Within r2SCAN+rVV10, a surface O atom (bonded to 3 Ga; 1.9 Å below the surface's top heavy atom; one of 4 alike) of OH-terminated β-Ga2O3(010) with 5.8 terminal and 5.8 bridging hydroxyls per nm² is found to have a shortest bond length O-Ga of 1.83 Å and a longest bond length O-Ga of 1.97 Å.
A surface O atom (bonded to 2 Ga, and to B of the adsorbate; 0.3 Å below the adsorbate-free surface's top heavy atom) beside intact adsorbed BF3 on InGaZnO4 (amorphous, bare surface) (surface concentration Γ = 0.86 nm⁻²) was studied in r2SCAN+rVV10 (remark: one small patch, and a learned potential made the glass), where its shortest bond length O-Ga equals 1.90 Å, its longest bond length O-Ga equals 1.91 Å and its bond length O-B (to the adsorbate) equals 1.49 Å.